DFT results

orthorhombic Si2ON2 (space group Cmc21), gadolinium incorporated on the silicon sublattice
functional: r²SCAN with HSE06 band edges + a polaron self-interaction correction
remark: the host's gap may be too narrow; the carriers probably lie mostly on the host's atoms; this method missed its lab check; 4f levels left out
charge-state transition level (0/−) referenced to the VBM: 1.68 eV
charge-state transition level (0/−) under the CBM: 4.93 eV

monoclinic HfO2 (space group P21/c), Si on Hf's site next to interstitial H, charge -1, atom: O with 1 Si at 1.63 Å and 2 Hf at 2.10 to 2.20 Å, 1.6 Å from the defect
functional: HSE06 ΔSCF on r²SCAN geometries
remark: such values missed their lab check
O 1s BE shift referenced to the same crystallographic site in the pristine host: 0.95 eV
O 1s core-level shift with respect to the site-averaged pristine bulk value: 0.69 eV

the gas-phase dissociation GaCl2(OCH2CF3)⁻ → GaCl(OCH2CF3) + Cl⁻
functional: ωB97M-V//ωB97X-D3(BJ)
remark: not checked against measurements
0 K dissociation energy: 2.49 eV

parallel bilayer InSe with AbbA BccB stacking, P = 0.5 GPa along the layer normal, ABC notation starting at the bottom, uppercase for anion sites
functional: r²SCAN+rVV10
remark: not checked against measurements
van der Waals gap (distance between facing atomic planes): 3.026 Å
electrostatic potential step Δφ across the slab (vacuum above minus below): -2.4 mV
ω_shear (rigid layers): 14.4 1/cm
rigid-layer breathing mode frequency: 26.1 1/cm
⟨φ⟩_top − ⟨φ⟩_bottom (layer averages of the electrostatic potential at the atoms): -3.0 mV
transferred electron density Δn (bottom layer → top layer): 0.42 ×10¹² cm⁻²

monoclinic (P21/c) Hf0.5Zr0.5O2, clamped to the polar phase's (011) plane at -2% biaxial strain, in its own lowest orientation, one quasi-random Hf16Zr16O64 cell
functional: r²SCAN+rVV10
mass density: 7.839 g/cm³
effective polar optical phonon frequency: 324 1/cm

3C-SiC (space group F-43m) doped with 3.0×10²¹ cm⁻³ Bi occupying 6.25% of the Si sites, periodically repeated neutral dopants, lattice constants fixed at the undoped r2SCAN values, no SOC
functional: HSE06 on r²SCAN geometries
remark: not checked against measurements
electron Fermi energy (E_F − E_c) from the unperturbed host band structure at the same carrier concentration: 0.983 eV
rigid-band DOS at E_F of the host at the same n-type carrier concentration: 5.4e+21 per eV per cm³

the first transition state in the aqueous cleavage of the Si-O bond of Si(OSiH3)2F-OSiH3 (a cluster model of SiO2) by water (helped by ethylenediamine), 3 further explicit waters, etchant at 1 mol/L, associative path; at this point: Si-O forms and H transfer
functional: B3LYP-D4/C-PCM
interatomic distance r(Si-O) for the bond to the departing group: 1.618 Å
imaginary frequency (absolute value): 130 1/cm
length of the forming Si–O bond: 2.392 Å
attack angle relative to the bond to the leaving group: 80 °

surface reaction NH* + O* → OH* + N* on the Al/Ir-terminated IrAl(110) surface
functional: r²SCAN+rVV10//rev-vdW-DF2
remark: the same calculation in rev-vdW-DF2 missed its lab check
activation barrier with respect to the separately adsorbed reactants: 1.74 eV

N occupying the oxygen site in amorphous 1:1:4 In-Ga-Zn oxide, O site with original O–Zn bond lengths of 1.99, 2.03, 2.04 and 2.09 Å, E_F at the CBM, referenced to ½N2 and ½O2
functional: HSE06
remark: a learned potential made the glass; not checked against measurements, and a related check on crystals missed; a single hole may be bound too weakly; one site in one model
E_form, charge state 0: 4.66 eV

cubic Y2O3 (space group Ia-3), Nb on Y's site, on the 8a site with 6 O neighbours at a mean 2.28 Å
functional: HSE06
nearest-neighbour Nb–O distance, charge state +2: 2.01 Å
Δr(Nb) from the lattice site, q = +2: 0.01 Å
nearest-neighbour Nb–O distance, charge state +1: 2.10 Å
Δr(Nb) from the lattice site, q = +1: 0.00 Å
nearest-neighbour Nb–O distance, charge state 0: 2.18 Å
Δr(Nb) from the lattice site, q = 0: 0.00 Å

formation of Ta(NH2)Cl* and HCl* from Ta(NH2)Cl2* and H* on the nitrogen-terminated (10-11) facet of ε-TaN
functional: rev-vdW-DF2
remark: this method missed its lab check; a much lower path may exist; the saddle is mainly another motion than the bond's breaking; a reactant or product has no intact minimum
activation barrier with respect to the separately adsorbed reactants: 3.16 eV

isolated system of one neutral sodium atom and one neutral cesium atom, lowest unrestricted SCF solution located
functional: scalar-relativistic r²SCAN
remark: the basis may hold a barely bound electron too tightly
⟨S^2⟩ at 0.35 Å separation: 0.00

beta-Si3N4 (space group P63/m), Ge on N's site, in its lowest form at each charge
functional: HSE06
remark: its two charges lie on unlike sites or axes; not checked against measurements
charge-state transition level (3+/+) referenced to the VBM: 0.59 eV
∂(ε(+3/+1) − E_VBM)/∂P: 41 meV/GPa
pressure dependence of the (+3/+1) level depth below E_C, d(E_C − E_T)/dP: -27 meV/GPa

scandium-doped wurtzite AlN (33.3% of cation sites), (0001)-oriented film at -2% biaxial strain, single Al32Sc16N48 special quasirandom structure
functional: r2SCAN
remark: not checked against measurements
a: 3.198 Å
lattice parameter c: 5.128 Å

Al(N(CH3)2)2(acetylacetonate) adsorbed on Al3Sc(111) with mixed Al–Sc termination, acac: acetylacetonate
functional: detailed balance with unit sticking on optB88-vdW//rev-vdW-DF2
remark: the same calculation in rev-vdW-DF2 missed its lab check on binding energies
log10(k_d/s⁻¹) for desorption at 200 °C: -2.2
log10(k_d/s⁻¹) for desorption at 300 °C: 1.8
log10(k_d/s⁻¹) for desorption at 400 °C: 4.6

layered hexagonal phase of Al0.83Sc0.17N with an indium cation fraction of 4.17%, constrained to stay flat, fully relaxed, single Al38Sc8In2N48 SQS
functional: r²SCAN+rVV10
remark: not checked against measurements
total energy relative to the wurtzite structure: 175.8 meV per formula unit